{"compound": "monoclinic TiSbS₂", "space_group": "C2/c", "method": "DFT (r2SCAN)", "ρλ along the worst axis [×10⁻¹⁶ Ω m²]": 20.0}
{"compound": "orthorhombic Re₃B", "space_group": "Cmcm", "method": "DFT (r2SCAN)", "ρλ along the worst axis [×10⁻¹⁶ Ω m²]": 16.5}
{"compound": "trigonal HfTa₃V₈", "space_group": "P3m1", "method": "DFT (r2SCAN)", "ρλ along the worst axis [×10⁻¹⁶ Ω m²]": 17.7}
{"compound": "hexagonal TiCo₂", "space_group": "P6₃/mmc", "method": "DFT (r2SCAN)", "ρλ along the worst axis [×10⁻¹⁶ Ω m²]": 14.0, "spin polarization of the current [%]": 49}
{"compound": "Sc2RuGaC", "space_group": "P4/mmm", "method": "DFT (r2SCAN)", "ρλ along the worst axis [×10⁻¹⁶ Ω m²]": 13.9}
{"compound": "Sr3Au2In3", "space_group": "Cmcm", "method": "DFT (r2SCAN)", "ρλ along the worst axis [×10⁻¹⁶ Ω m²]": 40.1}
{"compound": "Rb7Au5H2", "space_group": "Immm", "method": "DFT (r2SCAN)", "ρλ along the worst axis [×10⁻¹⁶ Ω m²]": 158}
{"compound": "monoclinic Ni₇Zn₃", "space_group": "C2/m", "method": "DFT (r2SCAN)", "ρλ along the worst axis [×10⁻¹⁶ Ω m²]": 13.9, "spin polarization of the current [%]": 55}
{"compound": "tetragonal ScHf₂Co₃", "space_group": "P4/mmm", "method": "DFT (r2SCAN)", "ρλ along the worst axis [×10⁻¹⁶ Ω m²]": 19.4, "spin polarization of the current [%]": 72}
{"compound": "monoclinic La₂AgAl₂", "space_group": "C2/m", "method": "DFT (r2SCAN)", "ρλ along the worst axis [×10⁻¹⁶ Ω m²]": 30.9}
{"compound": "La2RuPt3Ga4", "space_group": "P-4m2", "method": "DFT (r2SCAN)", "ρλ along the worst axis [×10⁻¹⁶ Ω m²]": 33.0}
{"compound": "Sr3Ga4Si2", "space_group": "C2/m", "method": "DFT (r2SCAN)", "ρλ along the worst axis [×10⁻¹⁶ Ω m²]": 41.0}
{"compound": "orthorhombic La₁₁Co₄Ga₉", "space_group": "Cmmm", "method": "DFT (r2SCAN)", "ρλ along the worst axis [×10⁻¹⁶ Ω m²]": 51.3}
{"compound": "triclinic La₆CoRhIn₂", "space_group": "P1̄", "method": "DFT (r2SCAN)", "ρλ along the worst axis [×10⁻¹⁶ Ω m²]": 26.3}
{"compound": "Ta6Rh5Ir", "space_group": "Immm", "method": "DFT (r2SCAN)", "ρλ along the worst axis [×10⁻¹⁶ Ω m²]": 8.39}
{"compound": "tetragonal Co₅Ir₄", "space_group": "I4/mmm", "method": "DFT (r2SCAN)", "ρλ along the worst axis [×10⁻¹⁶ Ω m²]": 7.08, "spin polarization of the current [%]": -3}